Calculated properties

Zr6SiSb2 (P31m) by DFT (LDA) -> D(E) averaged from about 0.4 eV below to about 0.4 eV above E_F 0.651 states/eV per atom
CuAu-type NiPt, Ni-site As, 12.5% As doping by DFT-PBEsol -> D(E) averaged from about 0.4 eV below to about 0.4 eV above E_F 1.416 states/eV per atom, spin polarization around the Fermi energy -35.01 %, net magnetic moment of the simulation cell (spin only) 5.84 μ_B, highest spin moment of any atom 0.670 μ_B
Ga₃Al₃PAs₅ (Pm, monoclinic) by DFT-PBEsol -> calculated largest eigenvalue gap in the neighborhood of the Fermi level 1.245 eV, calculated E_LUMO − E_HOMO 1.245 eV
K2Na2SSe (P4mm), As substituting for S, 1 in 4 by r2SCAN+rVV10 -> energy of substitution 3.29 eV
BiSbSeTe₂ (Cm, monoclinic), Bi-site Sn (next to 3 Se and 3 Te), 1 of 6 replaced by DFT-HSE06 (remark: doubtful: a missing or small moment may come from starting with too little spin, or none) -> net magnetic moment of the simulation cell (spin only) 0.000 μ_B, highest spin moment of any atom 0.000 μ_B
RbLiGeF₆ (P312, trigonal), (11-20) surface plane, 5.2 Å thick by HISS+SOC (remark: doubtful: it includes the strain energy of another functional's geometry) -> E_surf 0.27 J m-2
ferroelectric lithium tantalate (R3c, rhombohedral), Ta-site Ba, 1 of 8 replaced by AM05 (remark: doubtful: it includes the strain energy of another functional's geometry) -> energy of substitution 9.67 eV
CrIr2 (P-62m), neutral Ir vacancy (12-fold site), 27-atom cell by optB86b-vdW -> D(E) averaged from about 0.4 eV below to about 0.4 eV above E_F 1.032 states/eV per atom
thallous oxide (R-3m, rhombohedral), ultrathin sheet, number of layers: 4 by r2SCAN+rVV10 (remark: doubtful) -> hole effective mass m_h* harmonically averaged over directions 0.316 mₑ
Co3Si (Pm-3m), neutral Si vacancy, 32-atom cell by DFT-HSE06 (remark: doubtful) -> net magnetic moment of the simulation cell (spin only) 43.37 μ_B
Au₃Sb₂ (Ibam, orthorhombic) by DFT (LDA) -> D(E) averaged from about 0.4 eV below to about 0.4 eV above E_F 0.414 states/eV per atom
Ba₃Ta₂O₇ (I4/mmm, tetragonal) by DFT-PBEsol -> formation energy -2.94 eV atom⁻¹
TbNi₂P₂ (I4/mmm, tetragonal), (100) surface plane, 5.7 Å thick by PBEsol+DMFT -> max. long-lived d moment (PM state) 0.060 μ_B, maximum equal-time d-shell moment 0.984 μ_B, m*/m_band 1.166
MoPd₇ (I4/mmm, tetragonal), (100) surface plane, 9.7 Å thick by DFT-r2SCAN -> E_surf 1.92 J m-2
RbMgAgTe2, (100) film, about 9 Å thick, with S for the outermost Te by PBEsol+D3 -> conduction band minimum below the vacuum level 2.88 eV
Sc₆BiSe₃ (P2₁/m, monoclinic) by PET-OMat-S (machine-learned potential) (remark: without LO-TO splitting) -> highest optical phonon frequency at Γ 282 cm^-1
Sc₂Ge (P4/nmm, tetragonal), (001) surface plane, 14.8 Å thick by DFT-HSE06 -> D(E) averaged from about 0.2 eV below to about 0.2 eV above E_F 0.268 states/eV per atom
benitoite-type BaSi₄O₉, O-site H (3-fold site), 1 of 18 replaced by DSH -> calculated largest eigenvalue gap in the neighborhood of the Fermi level 5.878 eV, calculated E_LUMO − E_HOMO 2.114 eV, net magnetic moment of the simulation cell (spin only) 1 μ_B, highest spin moment of any atom 0.075 μ_B
Hf5Se6Te4 (Cm), sheet, 1 layer by r2SCAN+D3(BJ) -> conduction band minimum below the vacuum level 4.83 eV
Rh₄Ni (Immm, orthorhombic) by WC -> D(E) averaged from about 0.2 eV below to about 0.2 eV above E_F 1.502 states/eV per atom
Cs2AuCuSe2 (C2/m), (010) surface, 10.8 Å film by SG4 -> calculated E_g 1.05 eV
α-BiSeO₃Cl, neutral Se interstitial, 24-atom supercell, elemental reference states by r2SCAN+D3(BJ)-ATM -> E_form 2.01 eV
Sc₄Au₂CuGa (R-3m, rhombohedral), (11-20) surface plane, 9.4 Å thick by HSE12s -> D(E) averaged from about 0.2 eV below to about 0.2 eV above E_F 0.487 states/eV per atom
ordered AlAs₀.₅Sb₀.₅ (Pm, monoclinic), Al-site Cd (site 5 of 6), 8.33% Cd doping by DFT-PBEsol (remark: doubtful) -> net magnetic moment of the simulation cell (spin only) 0.391 μ_B, highest spin moment of any atom 0.048 μ_B
Ta₂WCN₂ (P1, triclinic), neutral Ta vacancy (6-fold site), 36-atom supercell by DFT-r2SCAN -> mean outward relaxation of the nearest neighbours around the defect 0.059 angstrom, maximum atomic displacement in the host lattice 0.132 angstrom
V₄CrMn (P4/mmm, tetragonal), neutral vanadium vacancy (next to 1 Cr, 4 Mn and 9 V), 24-atom supercell by HISS -> D(E) averaged from about 0.4 eV below to about 0.4 eV above E_F 0.681 states/eV per atom
YFe₄Sn₆ (I-42m, tetragonal), (001) surface plane, 9.4 Å thick by DFT-HSE06 -> calculated E_g 0.00 eV
NbCoTe₂ (Cmce, orthorhombic) by OFR2 -> D(E) averaged from about 0.4 eV below to about 0.4 eV above E_F 0.863 states/eV per atom
rhombohedral BiAlO₃ (R3c, rhombohedral), Bi-site Ni, 1 of 8 replaced by DFT-r2SCAN -> calculated largest eigenvalue gap in the neighborhood of the Fermi level 2.522 eV, calculated E_LUMO − E_HOMO 0.000 eV
ordered Cs₀.₅K₀.₅AlTe₂ (C2, monoclinic) by DFT-HSE06 -> calculated E_g 2.74 eV
TaCuZn₂ (P4/mmm, tetragonal), (110) surface plane, 5.9 Å thick by MACE-MPA-0 (machine-learned potential) -> E_surf 1.61 J m-2
Co₂Ni₂InSb (P-6m2, hexagonal) by DFT-PBEsol (remark: not the ground state) -> isotropic aggregate V_S 2.216 km s⁻¹, θ_D from the mean sound velocity 313.1 K